First-principles data

HSE predicts that interstitial H near the interface of amorphous HfO2 on amorphous InGaZnO4 (3.3 Å into the amorphous HfO2 from interface 2, bonded to 1 O at charge +1, bonded to 1 Hf + 1 In at charge -1) (remark: one site in one model; one charge is only metastable; its depth differs with its charge; this method missed its lab check; includes rebonding) has a mass-weighted distortion ΔQ (+1/-1) of 9.9 amu^½ Å. r²SCAN-D4//ωB97X-D3(BJ) predicts that gas-phase negative ion formation via e⁻ + RuOCl4 → RuCl4 + O⁻ (remark: not checked against measurements; a ground state's spin is unsure) has a thermodynamic threshold (T = 0 K) of 2.15 eV. r²SCAN+rVV10 gives the reaction O-H* + AlMe3 → O-AlMe2* + CH4 (first ligand exchange) on OH-terminated amorphous SiO2 (4.1 OH nm⁻²) (in-plane supercell area of 1.45 nm²) (remark: one patch of a glass that a learned potential made) a TS bond length of the new H-C bond of 1.45 angstrom, a TS bond length of the new Al-O bond of 2.98 angstrom, a saddle-point distance R(O···H) of the bond broken in the reaction of 1.19 angstrom, a saddle-point distance R(Al···C) of the bond broken in the reaction of 2.09 angstrom and a TS imaginary frequency (lower bound) of 780 1/cm. harmonic transition-state theory on rev-vdW-DF2 predicts that SiHCl2* → SiHCl* + Cl* on the Si-terminated tetragonal MoSi2(112) surface (remark: this method missed its lab check on barriers; no saddle, as the path falls straight to the products) has a log10 of the forward rate coefficient in s⁻¹ at 200 °C of 11.2, a log10 of the forward rate coefficient in s⁻¹ at 300 °C of 11.4, a log10 of the forward rate coefficient in s⁻¹ at 400 °C of 11.6 and a log10 kb (s⁻¹ per site, unit coverages) at 300 °C of 8.2. PBEsol on r²SCAN geometries predicts that O on C's site (2.1 Å into the electrode from the electrode's outer plane; nearest its centre are O at 0.0 Å, Ti at 2.0 Å and Ti at 2.0 Å) in a stack of monoclinic HfO2(001) sandwiched between Ti3AlC(001) electrodes (remark: atoms' shifts narrowly missed their lab check; one small model of the interface; the stack's own moments are left out) has an initial-state contribution to the defect-induced Ti 2p binding-energy shift ΔEB, averaged over 3 atoms at a distance of 2.0 Å from the defect center of 0.18 eV, a defect-induced Ti 2p BE shift without final-state effects (one atom 2.1 Å from the defect center, 3rd highest signed value of the 3 site types there) of 0.01 eV, a defect-induced Ti 2p core-level binding energy shift (initial-state approximation, single atom at 2.1 Å from the defect centre, 2nd highest in value of 3 groups there) of 0.10 eV, an initial-state Ti 2p core-electron binding energy shift (ΔCEBE) induced by the defect on one atom lying 2.1 Å from its centre, the highest in value of 3 classes at that radius of 0.16 eV, a defect-induced Al 2p XPS binding energy shift in the initial-state approximation for the one atom of the lower-valued of 2 types located 3.4 Å from the center of the defect of -0.01 eV and a defect-induced Al 2p BE shift without final-state effects (one atom 3.4 Å from the defect center, higher signed value of the 2 site types there) of 0.07 eV. B2GP-PLYP-D3(BJ)//ωB97X-D3(BJ) predicts that gaseous WF5(OiPr) (name: pentafluoro(isopropoxo)tungsten) (remark: not checked against measurements) has an IP_vert of 12.10 eV, a vertical electron affinity (VEA) of 1.70 eV, an adiabatic electron affinity EA_ad of 2.28 eV and an anion vertical detachment energy of 2.80 eV. RPBE on r²SCAN+rVV10 geometries gives a short-circuited TiN(111)/AlN(0001)/TiN(111) capacitor with a wurtzite film and Ti-terminated electrodes (single-domain film of 6 cation layers, sharp interfaces, rocksalt TiN electrodes strained to the film lattice) (remark: the same calculation in r2SCAN+rVV10 missed its lab check; the film is so thin that its interfaces distort its middle; sensitive to spin; includes any change in the interface's bonding) a ferroelectric modulation of the electron barrier height (polarisation away from minus towards the electrode) of -0.27 eV. r²SCAN predicts that the recoil ejection of Si(CH3) from the surface of Si(111), with one CH3 on each top Si atom (center-of-mass impulse on Si(CH3) along the outward normal, with its Si atom 2.30 Å below the highest atom and 3 Si-Si bonds to the substrate, cell area 1.15 nm², T = 0 K) has a mean length of its Si-Si bonds to the surface (before the kick) of 2.36 Å, a Si-C bond length within the group (before the kick) of 1.90 Å, a mean C-H bond length within the group (before the kick) of 1.09 Å and a summed Bader atomic charges of the moiety before the momentum kick of -0.07 e.